Al₂Cd₃P₄ (C2/c) by GGA-PBEsol → enthalpy of formation -0.18 eV/atom
In₄Au₃ (C2/m) by GGA-PBEsol → atomic volume 22.5 A^3/atom
Al₃Cr₄ (I4/mmm), +1.6% biaxial strain in the (001) plane by r²SCAN (remark: doubtful) → D(E) averaged from about 0.2 eV below to about 0.2 eV above E_F 0.271 states/eV per atom, spin polarisation in the vicinity of the Fermi level 75.95 %, largest local magnetic moment (spin contribution) 2.630 Bohr magnetons, energy difference ΔE with respect to the unstrained lattice 5.610 meV/atom, average in-plane normal stress (+ tensile, − compressive) 4.000 GPa
RuMnCaSi₂ (I4̄m2), spins parallel by BEEF-vdW → D(E) averaged from about 0.4 eV below to about 0.4 eV above E_F 0.501 states/eV per atom, spin polarisation in the vicinity of the Fermi level -7.90 %, largest local magnetic moment (spin contribution) 2.473 Bohr magnetons
C₁₈H₁₆S₂ (P2₁/c), at 1.5 GPa by SCC-DFTB+LJ (tight binding) (remark: doubtful) → hole effective mass (harmonic mean over directions) 3.963 m_0
InFe₄Ti (F4̄3m), +2.4% biaxial strain in the (111) plane by OFR2 (remark: doubtful) → net magnetic moment μ 1.09 Bohr magnetons per atom
C₁₈H₄Cl₄As₄S₄ (P1̄), +1.5% uniaxial strain along [001] by PET-OMat-S+D3(BJ) (machine-learned potential) → energy difference ΔE with respect to the unstrained lattice 0.367 meV/atom, uniaxial stress (tension positive) 0.526 GPa
Hg₃SSe₂ (P3m1), +1% uniaxial strain along [0001] by GGA-PBEsol → atomic volume 27.9 A^3/atom